{"formula": "BaMg(SO4)2", "sg": "P-3, trigonal", "xc": "HSE", "calculated band gap [eV]": 8.08}
{"formula": "Na2OsSbO6", "sg": "R32", "xc": "r2SCAN+rVV10", "magnetic moment [μB per atom]": 0.00}